C8H7NO2 (space group P21); HISS; calculated smallest direct gap 3.911 eV